DFT results

According to transition-state theory on HSE06-D3(BJ)//r²SCAN+rVV10, bis(ethylcyclopentadienyl)ruthenium adsorbed on a full inhibitor layer of (diethylamino)trimethylsilane (bound by SiMe3(NEt2) + H* → SiC3H9* + C4H11N; 2.8 per nm²), less one molecule per cell, on OH-terminated amorphous SiO2 (4.1 OH nm⁻²) (A = 1.45 nm², P = 10 Pa) (remark: not checked against measurements; one patch of a glass that a learned potential made; the slab has a lower form; with estimated vibrations) has a base-10 logarithm of the equilibrium fractional coverage of the intact adsorbate at 250 °C, without reactions of -6.4.